formula, symmetry, system, functional, remark, maximum zone-center phonon frequency (no LO-TO splitting) [cm^-1]
Sn7Se2Te5, C2/m, +4.5% shear strain between [100] and [010], PET-OMAD-S (machine-learned potential), without LO-TO splitting, 132
In2Ga2SSe3, Pm, -1% biaxial strain in the (001) plane, r2SCAN+D3(BJ), without LO-TO splitting, 309
B₃N₂As, No. 119, -, DFT-r2SCAN, without LO-TO splitting, 1009
CrMo₃Ru₂, No. 166, under biaxial strain of +2.4% in the (112̄0) plane, DFT-PBEsol, without LO-TO splitting, 379